First-principles data

wurtzite AlN [P63mc, hexagonal], Mg_{Al}-Ge_{Al}, charge +1, spin 1/2, about Cs symmetry, nucleus: Mg with 4 N at 1.99 to 2.20 Å, part of the defect, 2.2 Å from the atom with the most spin by HSE06 (remark: the isotropic part lacks core polarization) -> smallest-magnitude principal value of the ²⁵Mg hyperfine tensor 3.72 MHz, ²⁵Mg HFC principal component A_ii (middle in magnitude) 10.1 MHz, magnesium-25 hyperfine interaction along the principal axis of strongest coupling 10.1 MHz
bare (110)-oriented NiAl surface, ordered monolayer of the thiol C12H26S (R-SH → RS* + ½ H2, R = dodecyl), packing density 3.46 molecules/nm², 2 per supercell by rev-vdW-DF2 (remark: not checked against measurements) -> reaction energy per molecule relative to the uncoated surface and gas-phase molecules (negative = favorable) -2.13 eV, reaction energy per unit area relative to the uncoated surface and gas-phase molecules (negative = favorable) -7.4 eV/nm², Φ_bare 4.92 eV
a-In-Zn-O (cation ratio In:Zn = 1:3), O atom (neighbours Zn at 2.06 Å (which has 4 O), Zn at 2.08 Å (4 O), In at 2.13 Å (4 O), In at 2.17 Å (5 O); 2.64 Å from the defect) at an O vacancy holding one H (charge +1; as H on metal; the missing O was bonded to 1 In and 3 Zn; nearest metals Zn at 1.7 Å, Zn at 2.2 Å, In at 2.2 Å, Zn at 2.5 Å and Zn at 3.2 Å) by r²SCAN (remark: not checked against measurements; a learned potential made the glass; without the cell's charged background, about 0.2 eV higher per unit of positive charge; with the core hole its sign may differ) -> initial-state contribution to the O 1s binding energy shift from the average over O atoms in the defect-free film 0.71 eV, ΔE_B(O 1s, initial state) with respect to the same site in the defect-free cell 0.54 eV
Ti substituting for Hf at the (110) twin boundary in monoclinic HfO2, substituting for Hf 1.8 Å from the boundary plane, charge 0, one solute atom per 1.15 nm² by r²SCAN (remark: not checked against measurements) -> E_seg relative to a substitutional site in bulk HfO2 (negative if bound) 0.09 eV
OH-terminated α-cristobalite SiO2(101) bearing 4.9 single Si–OH groups per square nanometer, C atom (in C4H12NOSi; bonded to 3 H and C; one of 3 alike) of the adsorbed product of the step O-SiH2(NHtBu)* + OH → O-SiH(NHtBu)(OH)* + H (earlier: SiH2(NHtBu)2 binds at O-H and loses NHtBu as tBuNH2), θ = 0.61 nm⁻² by r2SCAN ΔSCF on r2SCAN+rVV10 geometries (remark: not checked against measurements; the product may have lower forms) -> core-level C 1s binding-energy shift (relative to C bonded to 3 H and C in gaseous SiH2(NHtBu)2) 0.11 eV, initial-state part of the C 1s shift (relative to C bonded to 3 H and C in gaseous SiH2(NHtBu)2) 0.56 eV, final-state (screening) part of the C 1s shift (relative to C bonded to 3 H and C in gaseous SiH2(NHtBu)2) -0.45 eV
overall reaction MoCl5(g) + (5/8) Si2H6(g) → Mo(s) + (5/4) SiCl4(g) + (15/8) H2(g) by r2SCAN+rVV10//rev-vdW-DF2 (remark: this method missed its lab check, putting depositions too far uphill) -> electronic energy of reaction -3.46 eV, free energy change of the reaction at 200 °C, 1 bar of each gas -4.10 eV, free energy change of the reaction at 300 °C, 1 bar of each gas -4.21 eV, free energy change of the reaction at 400 °C, 1 bar of each gas -4.33 eV
amorphous oxide with a metal composition of In:Ga:Zn = 4:1:1, O atom (bonded to 1 In, 1 Ga and 1 Zn at 1.82 to 2.10 Å), no defects, quench #5 by HSE06 on r2SCAN geometries (remark: such values missed their lab check; a learned potential made the glass) -> C_Q(¹⁷O) 4.86 MHz
In-doped Si3Ge (P-4m2, 0.521% of Si sites substituted, 1.9×10²⁰ cm⁻³), ordered alloy, periodic neutral dopants, 2Si+2Ge neighbor site, undoped r2SCAN lattice parameters, site sym. mm2, w/o SOC by LAK on r2SCAN geometries (remark: not checked against measurements; another form is close in energy, and other methods may prefer it) -> ΔE_VBM (doped minus undoped, host cores aligned) 0.087 eV, Bloch character retained by the valence band edge 77 %, atom-projected weight of In at the valence band edge E_V 4.5 %, energy shift of the bottom of the conduction band on doping, with the cores of the host atoms lined up 0.012 eV, spectral weight retained by the conduction band edge 99 %, In contribution to the conduction band minimum 0.3 %